Calculated properties

Within PBE0-D3(BJ), the gas-phase reaction ZnCl(OCH2CF3) → ZnCl + OCH2CF3 is found to have a Zn-O bond length to the leaving ligand in the reactant of 1.774 Å, a total Mayer-Wiberg bond order to the leaving ligand of 0.42, a relaxed force constant of the cleaved bond, before cleavage of 325 N/m, a Bader charge of the leaving ligand in the reactant of -0.65 e and an electronic dissociation energy to frozen fragments of 361 kJ/mol.
the gas-phase reaction ZnMe(acac) → ZnMe + acac (acac: acetylacetonato) was studied in PBE0-D3(BJ), where its Zn-O bond length to the leaving ligand in the reactant equals 1.946 Å, its total Mayer-Wiberg bond order to the leaving ligand equals 0.37, its Bader charge of the leaving ligand in the reactant equals -0.70 e and its electronic dissociation energy to frozen fragments equals 469 kJ/mol.